Compound; Symmetry; Theory; Calculated E_gap [eV]
SrAg2AlS4; I222; DFT (r2SCAN); 0.00
Cu5AsSe6; C2/m; hybrid DFT (HSE06); 0.00
Zr5GeBi2; Pbam; DFT (r2SCAN); 0.00
molybdenum chromium carbide MoCr22C6; Fm-3m; DFT (r2SCAN); 0.00